Computed values

crystal; case; method; remark; result
a-InGaZnO4 at a low density of 4.75 g/cm³; "In atom (neighbours O at 2.05, 2.10, 2.13, 2.13 and 2.25 Å; nearest metal Ga at 2.86 Å; 2.65 Å from the defect) at interstitial H (charge +1; as a hydroxyl; nearest metals In at 2.5 Å, In at 2.6 Å, In at 2.7 Å, Zn at 2.9 Å and Ga at 3.2 Å)"; LAK ΔSCF on r²SCAN geometries; "not checked against measurements; a learned potential made the glass; without the cell's charged background, about 0.2 eV higher per unit of positive charge"; core-level In 3d binding-energy shift (relative to its element's mean in the defect-free film) 0.75 eV
alpha-cristobalite SiO2 (101) surface carrying 4.9 × 10¹⁴ NH2/cm²; "band of the symmetric N-H stretch of weakly hydrogen-bonded NH2 bonded to Si (the higher in wavenumber of 2 such; 3 modes per cell) at the reacting site before the step N-H* + HfCl4 → N-HfCl3* + HCl, lateral cell size 1.6 nm²"; HSE06-D3(BJ); "such values missed their lab check in r2SCAN+rVV10; one of several forms of this termination"; harmonic wavenumber (intensity-weighted mean) 3509 cm-1
amorphous In-Ga-Zn oxide (In:Ga:Zn = 1:3:2); "Ga atom (neighbours O at 1.80, 1.87 and 1.90 Å; nearest metal Zn at 2.79 Å; 1.58 Å from the defect) at an O vacancy (charge +1; the missing O was bonded to 1 Ga and 3 Zn; nearest metals Zn at 1.4 Å, Ga at 1.6 Å, Ga at 3.2 Å, Zn at 3.2 Å and Ga at 3.6 Å)"; DFT-r2SCAN; "a learned potential made the glass; this form is never the stable one in HSE06"; "net s spin on the atom (in its PAW sphere) 0.050 electrons; net p spin on the atom (in its PAW sphere) 0.082 electrons; net d spin on the atom (in its PAW sphere) 0.016 electrons"
corundum (Al2O3); H_i-Ge_Al complex, charge 0, atom: O with 3 Al at 1.89 to 1.98 Å and 1 Ge at 2.04 Å, 2.0 Å from the defect; DFT-r2SCAN; -; "Bader charge of O (ground state) -1.58 e; change in the Bader charge of O (from the perfect crystal) 0.10 e"